* (112̄0)-oriented hexagonal Au₂AgPd surface [P6̄m2], d_slab = 4.3 Å: PBE mean nearest-neighbor separation 2.773 Å, film thickness (nucleus to nucleus) 2.871 Å, minimum atomic pair distance r_min 2.614 Å
* (110)-oriented orthorhombic GaB₂As₃ surface [Cmc2₁], d_slab = 16.1 Å: PBEsol mean nearest-neighbor separation 2.122 Å, film thickness (nucleus to nucleus) 14.43 Å, minimum atomic pair distance r_min 2.001 Å
* (001)-oriented rock-salt SiC surface, d_slab = 8.1 Å: PBE mean nearest-neighbor separation 2.022 Å, film thickness (nucleus to nucleus) 6.189 Å, minimum atomic pair distance r_min 2.017 Å
* (100)-oriented alpha-LiFeO2-type LiInO₂ surface, d_slab = 6.5 Å: PBEsol mean nearest-neighbor separation 2.117 Å, film thickness (nucleus to nucleus) 4.555 Å, minimum atomic pair distance r_min 2.093 Å
* SnGeH, isolated sheet, F-terminated in place of the outermost H: PBE mean nearest-neighbor separation 2.101 Å, thickness t measured between outermost atomic centres 9.168 Å, distance from a substituted site to the nearest host atom in the film 1.785 Å
* (100)-oriented orthorhombic BaScO₂I surface [Cmcm], d_slab = 12.1 Å: PBEsol mean nearest-neighbor separation 2.325 Å, film thickness (nucleus to nucleus) 13.89 Å, minimum atomic pair distance r_min 1.875 Å
* (010)-oriented monoclinic GeSn₂N₄ surface [P2₁/m], d_slab = 5.0 Å: PBEsol mean nearest-neighbor separation 1.901 Å, film thickness (nucleus to nucleus) 4.309 Å, minimum atomic pair distance r_min 1.728 Å
* (112̄0)-oriented hexagonal ordered Ta₀.₅Nb₀.₅N surface [P6̄m2], d_slab = 5.9 Å: PBE mean nearest-neighbor separation 2.115 Å, film thickness (nucleus to nucleus) 4.240 Å, minimum atomic pair distance r_min 2.047 Å
* (100)-oriented polar orthorhombic HfO₂ surface [Pca2₁], d_slab = 7.9 Å: PBE mean nearest-neighbor separation 2.007 Å, film thickness (nucleus to nucleus) 7.407 Å, minimum atomic pair distance r_min 1.972 Å
* Au [Fm-3m], (111) surface, 9.4 Å film: PBEsol mean nearest-neighbor separation 2.895 Å, film thickness (nucleus to nucleus) 7.096 Å, minimum atomic pair distance r_min 2.887 Å
* (100)-oriented γ-CuTi-type TiAg surface, d_slab = 8.6 Å: PBEsol mean nearest-neighbor separation 2.732 Å, film thickness (nucleus to nucleus) 7.208 Å, minimum atomic pair distance r_min 2.639 Å
* NbP [I41md], (110) surface, 5.9 Å film: PBEsol mean nearest-neighbor separation 2.451 Å, film thickness (nucleus to nucleus) 4.762 Å, minimum atomic pair distance r_min 2.363 Å
* (112̄0)-oriented hexagonal ordered Ta₀.₅Nb₀.₅C surface [P6̄m2], d_slab = 4.6 Å: PBE mean nearest-neighbor separation 2.108 Å, film thickness (nucleus to nucleus) 2.821 Å, minimum atomic pair distance r_min 2.051 Å
* (010)-oriented orthorhombic ordered NbAs₀.₅P₀.₅ surface [Imm2], d_slab = 5.1 Å: LDA mean nearest-neighbor separation 2.487 Å, film thickness (nucleus to nucleus) 3.362 Å, minimum atomic pair distance r_min 2.436 Å
* (112̄0)-oriented rhombohedral Zr₂Pt₂GeSi surface [R3m], d_slab = 4.4 Å: PBE mean nearest-neighbor separation 2.544 Å, film thickness (nucleus to nucleus) 2.327 Å, minimum atomic pair distance r_min 2.499 Å
* rutile VO2 [P42/mnm], (100) surface, 4.5 Å film: PBEsol mean nearest-neighbor separation 1.790 Å, film thickness (nucleus to nucleus) 4.147 Å, minimum atomic pair distance r_min 1.787 Å
* (112̄0)-oriented wurtzite GaSb surface, d_slab = 6.5 Å: PBEsol mean nearest-neighbor separation 2.636 Å, film thickness (nucleus to nucleus) 4.795 Å, minimum atomic pair distance r_min 2.619 Å
* monoclinic TiSn₂SSe₅ [Cm], isolated sheet, number of layers: 1: PBE+D3(BJ) mean nearest-neighbor separation 2.598 Å, thickness t measured between outermost atomic centres 3.220 Å, lattice parameter a 3.648 Å, b-axis length 19.64 Å
* (112̄0)-oriented trigonal InGaAlAs₃ surface [P3m1], d_slab = 6.2 Å: PBEsol mean nearest-neighbor separation 2.476 Å, film thickness (nucleus to nucleus) 4.872 Å, minimum atomic pair distance r_min 2.427 Å
* (110)-oriented orthorhombic ScTaGa₂As₂ surface [F222], d_slab = 6.6 Å: PBEsol mean nearest-neighbor separation 2.588 Å, film thickness (nucleus to nucleus) 6.983 Å, minimum atomic pair distance r_min 2.498 Å
* Pb3BiSb5Te12, sheet: r2SCAN mean nearest-neighbor separation 3.091 Å, thickness t measured between outermost atomic centres 11.23 Å, lattice parameter a 7.609 Å, mean interatomic distance between bismuth and its 6 nearest neighbouring atoms 3.166 Å, mean interatomic distance between antimony and its 6 nearest neighbouring atoms 3.108 Å
* HfWO4 [P4/mmm], (101) surface, 11.5 Å film: PBEsol mean nearest-neighbor separation 2.062 Å, film thickness (nucleus to nucleus) 10.37 Å, minimum atomic pair distance r_min 1.926 Å
* (100)-oriented tetragonal YAgSb₂ surface [P4/nmm], d_slab = 8.6 Å: PBEsol mean nearest-neighbor separation 2.884 Å, film thickness (nucleus to nucleus) 7.044 Å, minimum atomic pair distance r_min 2.684 Å
* (100)-oriented MnP-type NiGe surface, d_slab = 10.6 Å: PBEsol mean nearest-neighbor separation 2.341 Å, film thickness (nucleus to nucleus) 9.869 Å, minimum atomic pair distance r_min 2.304 Å